rVV10 run on InAlTe3 (space group P21/m, #11), under +1.2% shear between [010] and [001] finished: energy relative to the unstrained structure = 0.090 meV/atom, shearing stress (τ) = 0.068 GPa
GGA-PBEsol run on YScInN3 (space group I4mm, #107), biaxially strained by +1.6% in the (001) plane, cell otherwise fixed finished: energy relative to the unstrained structure = 7.693 meV/atom, average in-plane stress (tensile positive) = 6.069 GPa
DFT-LDA run on 2H-silver aluminium oxide, uniaxial strain ε = +3% along [0001] finished: energy relative to the unstrained structure = 14.66 meV/atom, uniaxial stress (tension positive) = 14.19 GPa
r2SCAN meta-GGA run on CdHg3STe3 (space group Amm2, #38), biaxially strained by +1.6% in the (001) plane, cell otherwise fixed finished: energy relative to the unstrained structure = 4.637 meV/atom, average in-plane stress (tensile positive) = 1.359 GPa
r2SCAN+D3(BJ) run on Mg2SnSiN4 (space group I-42m, #121), under uniaxial strain of -4.5% in the [100] direction, other dimensions fixed finished: energy relative to the unstrained structure = 17.63 meV/atom, uniaxial stress (tension positive) = -10.58 GPa
BEEF-vdW run on Ba3PtO4 (space group I4/mmm, #139), -0.5% biaxial strain parallel to (001) finished: energy relative to the unstrained structure = 0.889 meV/atom, average in-plane stress (tensile positive) = -1.409 GPa
GGA-PBEsol run on Mg2Cd5STe6 (space group R3m, #160), -1.2% biaxial strain parallel to (0001) finished: energy relative to the unstrained structure = 2.084 meV/atom, average in-plane stress (tensile positive) = -0.866 GPa
PET-MAD-S 1.6 (machine-learned potential) run on ScIn2GaN4 (space group C2/m, #12), -1.5% biaxial strain parallel to (010) finished: energy relative to the unstrained structure = 6.689 meV/atom, average in-plane stress (tensile positive) = -6.420 GPa
r2SCAN meta-GGA run on Ag3PS4 (space group Pmn21), +1% biaxial strain in the (100) plane, other dimensions held finished: energy relative to the unstrained structure = 1.511 meV/atom, average in-plane stress (tensile positive) = 1.124 GPa
PET-OMat-S+D3(BJ) (machine-learned potential) run on GaAl2N3 (space group I-4m2, #119), -2% biaxial strain parallel to (001) finished: energy relative to the unstrained structure = 7.970 meV/atom, average in-plane stress (tensile positive) = -6.068 GPa
PET-OMAD-S (machine-learned potential) run on Cu2HgSiSeTe3 (space group Cm, #8), under uniaxial strain of -3.6% in the [100] direction, other dimensions fixed finished: energy relative to the unstrained structure = 9.227 meV/atom, uniaxial stress (tension positive) = -3.270 GPa
r2SCAN meta-GGA run on SrO2 (space group Cmcm), -3% uniaxial strain along [100] finished: energy relative to the unstrained structure = 0.513 meV/atom, uniaxial stress (tension positive) = -0.307 GPa